Q: What does r2SCAN meta-GGA give for Ti3N2 in C2/m?
A: The formation enthalpy is -1.66 eV per atom.

Measurements on Ca3Ti2O7 (Cmc21) find a formation enthalpy of -3950.5 kJ/mol (298 K).
Task: estimate the r2SCANh result for Ca3Ti2O7 in Cmc21.
Answer: formation enthalpy -3.42 eV per atom

Q: What does r2SCAN+rVV10 give for BaAg2GeTe4 in I222?
A: The formation enthalpy is -0.59 eV per atom.

Q: What does r2SCAN meta-GGA give for Ni3RuSi4 in Pm?
A: The formation enthalpy is -0.53 eV per atom.

Q: What does r2SCAN meta-GGA give for Na5Pd2Tl5 in C2/m?
A: The formation enthalpy is -0.13 eV per atom.

Q: What does HSE06 hybrid DFT give for Hf3O3N2 in Cmcm?
A: The formation enthalpy is -2.82 eV per atom.

Task: estimate the r2SCAN meta-GGA result for TiFeAs in Pnma.
Answer: formation enthalpy -0.67 eV per atom

Task: estimate the HSE06 hybrid DFT result for Na3AlP2 in Ibam.
Answer: formation enthalpy -0.60 eV per atom

Q: What does r2SCAN meta-GGA give for Y3Sb2Te in P-3m1?
A: The formation enthalpy is -1.49 eV per atom.

Task: estimate the r2SCAN meta-GGA result for SrCdGa4O8 in Imm2.
Answer: formation enthalpy -2.12 eV per atom

Q: What does r2SCAN+rVV10 give for sillenite-type Bi12SiO20?
A: The formation enthalpy is -1.53 eV per atom.

Q: What does r2SCAN+rVV10 give for Sc4Te5S in C2/m?
A: The formation enthalpy is -1.46 eV per atom.

Experimentally, Sr3(PO4)2 (R-3m) has a formation enthalpy of -980 kcal/mol, or -3.27 eV/atom (298 K).
Q: What does r2SCAN meta-GGA give for palmierite-type Sr3(PO4)2?
A: The formation enthalpy is -3.16 eV per atom.

Q: What does r2SCAN meta-GGA give for Ba2SrTeO6 in R-3?
A: The formation enthalpy is -2.56 eV per atom.

Task: estimate the r2SCAN+rVV10 result for Sc5Ge2Te2 in Cmce.
Answer: formation enthalpy -1.12 eV per atom

Task: estimate the r2SCAN meta-GGA result for SrY2S4 in Pnma.
Answer: formation enthalpy -2.46 eV per atom

Q: What does optB86b-vdW give for Y3Mg2Ru in Cmmm?
A: The formation enthalpy is -0.21 eV per atom.

Task: estimate the DFT (PBEsol) result for Zr4CN in Imma.
Answer: formation enthalpy -1.02 eV per atom

Q: What does HSE06 hybrid DFT give for Ba3V2O8 in R-3m?
A: The formation enthalpy is -2.98 eV per atom.

Q: What does HSE06+D3 give for Nd2GeBr2 in P-3m1?
A: The formation enthalpy is -1.65 eV per atom.

Q: What does r2SCAN+U give for Rb3CuO2 in P41212?
A: The formation enthalpy is -1.18 eV per atom.

Task: estimate the r2SCAN meta-GGA result for ZnGa3ON3 in P1.
Answer: formation enthalpy -0.87 eV per atom

Task: estimate the HSE06 hybrid DFT result for Cd2ZnS3 in Cmc21.
Answer: formation enthalpy -0.84 eV per atom

Task: estimate the r2SCAN meta-GGA result for CdAl4As4S in R3m.
Answer: formation enthalpy -0.52 eV per atom